1. BaAg2SiTe3S (Cm), electrons: r2SCAN + SOC (remark: The undoped crystal's own electrons and holes change the coefficient by 10 μV/K or more up to 10¹⁸ per cm³ at 900 K, and the second set's often at heavier doping and lower temperature too. Those values hang on the gap, and on giving electrons and holes the same relaxation time. r2SCAN usually makes a gap too narrow. HSE06 gives these bands a gap of 1.28 eV) Seebeck coefficient at 900 K (doping 1e+18 per cm³) -533 μV/K, Seebeck coefficient at 900 K (doping 1e+19 per cm³) -390 μV/K, Seebeck coefficient at 900 K (doping 1e+20 per cm³) -210 μV/K, Seebeck coefficient at 900 K (doping 1e+21 per cm³) -78 μV/K
2. cubic silicon nitride: r²SCAN highest polar longitudinal frequency 1054 cm-1